First-principles data

the gas-phase reaction Nb(iBu)Cl4 → NbCl4 + iBu by a collision-limit estimate on CCSD(T)//PBE0-D3(BJ) (remark: not checked against measurements) → log10 of an upper bound on the high-pressure rate constant in s⁻¹ (200 °C) 2.0, log10 of an upper bound on the high-pressure rate constant in s⁻¹ (300 °C) 5.2, log10 of an upper bound on the high-pressure rate constant in s⁻¹ (400 °C) 7.5
gas-phase reaction [Zr(NCO)4]2 → 2 Zr(NCO)4 by a collision-limit estimate on PBE0-D3(BJ) (remark: not checked against measurements) → log10 of an upper bound on the high-pressure rate constant in s⁻¹ (200 °C) 8.5, log10 of an upper bound on the high-pressure rate constant in s⁻¹ (300 °C) 10.3, log10 of an upper bound on the high-pressure rate constant in s⁻¹ (400 °C) 11.5
gas-phase reaction MoCl4 → MoCl3 + Cl by a collision-limit estimate on PBE0-D3(BJ) (remark: not checked against measurements) → log10 of an upper bound on the high-pressure rate constant in s⁻¹ (200 °C) -19.7, log10 of an upper bound on the high-pressure rate constant in s⁻¹ (300 °C) -13.3, log10 of an upper bound on the high-pressure rate constant in s⁻¹ (400 °C) -8.8
the gas-phase reaction Hf(NEt2)(OMe)3 → Hf(NEt2)(OMe)2 + OMe by a collision-limit estimate on CCSD(T)//PBE0-D3(BJ) (remark: not checked against measurements) → log10 of an upper bound on the high-pressure rate constant in s⁻¹ (200 °C) -36.0, log10 of an upper bound on the high-pressure rate constant in s⁻¹ (300 °C) -26.3, log10 of an upper bound on the high-pressure rate constant in s⁻¹ (400 °C) -19.5
gas-phase reaction LaCl3(PH3) → LaCl3 + PH3 by a collision-limit estimate on ωB97M(2)//PBE0-D3(BJ) (remark: not checked against measurements) → log10 of an upper bound on the high-pressure rate constant in s⁻¹ (200 °C) 9.7, log10 of an upper bound on the high-pressure rate constant in s⁻¹ (300 °C) 11.0, log10 of an upper bound on the high-pressure rate constant in s⁻¹ (400 °C) 11.9
gas-phase reaction [InMe2(OtBu)]2 → 2 InMe2(OtBu) by a collision-limit estimate on PBE0-D3(BJ) (remark: not checked against measurements) → log10 of an upper bound on the high-pressure rate constant in s⁻¹ (200 °C) -2.1, log10 of an upper bound on the high-pressure rate constant in s⁻¹ (300 °C) 1.9, log10 of an upper bound on the high-pressure rate constant in s⁻¹ (400 °C) 4.7
gas-phase reaction W(iPr)F5 → WF5 + iPr by a collision-limit estimate on CCSD(T)//PBE0-D3(BJ) (remark: not checked against measurements) → log10 of an upper bound on the high-pressure rate constant in s⁻¹ (200 °C) -0.1, log10 of an upper bound on the high-pressure rate constant in s⁻¹ (300 °C) 3.5, log10 of an upper bound on the high-pressure rate constant in s⁻¹ (400 °C) 5.9
gas-phase reaction Rh(hfac)(cod) → Rh(cod) + hfac, cod: 1,5-cyclooctadiene, hfac: hexafluoroacetylacetonato by a collision-limit estimate on ωB97M(2)//PBE0-D3(BJ) (remark: not checked against measurements) → log10 of an upper bound on the high-pressure rate constant in s⁻¹ (200 °C) -31.5, log10 of an upper bound on the high-pressure rate constant in s⁻¹ (300 °C) -22.1, log10 of an upper bound on the high-pressure rate constant in s⁻¹ (400 °C) -15.6
the gas-phase reaction Ga(guan) → Ga + guan, guan: N,N'-diisopropyl-2-dimethylamidoguanidinato by a collision-limit estimate on PBE0-D3(BJ) (remark: not checked against measurements) → log10 of an upper bound on the high-pressure rate constant in s⁻¹ (200 °C) -21.7, log10 of an upper bound on the high-pressure rate constant in s⁻¹ (300 °C) -14.9, log10 of an upper bound on the high-pressure rate constant in s⁻¹ (400 °C) -10.1
gas-phase reaction ScCl3(CO) → ScCl3 + CO by a collision-limit estimate on r²SCAN-D4//PBE0-D3(BJ) (remark: not checked against measurements) → log10 of an upper bound on the high-pressure rate constant in s⁻¹ (200 °C) 9.4, log10 of an upper bound on the high-pressure rate constant in s⁻¹ (300 °C) 10.7, log10 of an upper bound on the high-pressure rate constant in s⁻¹ (400 °C) 11.6
gas-phase reaction [Ag(OEt)]2 → 2 Ag(OEt) by a collision-limit estimate on ωB97M(2)//PBE0-D3(BJ) (remark: not checked against measurements) → log10 of an upper bound on the high-pressure rate constant in s⁻¹ (200 °C) -1.1, log10 of an upper bound on the high-pressure rate constant in s⁻¹ (300 °C) 2.5, log10 of an upper bound on the high-pressure rate constant in s⁻¹ (400 °C) 5.1
the gas-phase reaction WHCl5 → WCl5 + H by a collision-limit estimate on CCSD(T)//PBE0-D3(BJ) (remark: not checked against measurements; spin-orbit coupling is treated only roughly) → log10 of an upper bound on the high-pressure rate constant in s⁻¹ (200 °C) 0.6, log10 of an upper bound on the high-pressure rate constant in s⁻¹ (300 °C) 3.3, log10 of an upper bound on the high-pressure rate constant in s⁻¹ (400 °C) 5.1